DFT results

Calculations on a surface Zr atom (bonded to 6 O, and to Cl of the adsorbate; 1.2 Å below the adsorbate-free surface's top heavy atom; one of 4 alike) beside the adsorbed product of the step HfCl4 → HfCl3* + Cl* on bare (-111) surface of monoclinic ZrO2 (surface coverage 0.75 nm⁻²) with r2SCAN ΔSCF on r2SCAN+rVV10 geometries (remark: its lab check passed, but had no case like this; its calibration, in a metal, may not carry over; the product may have lower forms; less sure for a transition metal in a compound) yield a Zr 3d5/2 binding energy (referenced to the vacuum level of the adsorbate-free surface, calibrated to one measured line) of 186.89 eV.